Simulation summary

compound  space group  case  method  formation energy for E_F in the middle of the band gap [eV]
Sr3(BO3)P  #194  Va_P, in the growth that favours it most  r²SCAN with HSE06 band edges  1.29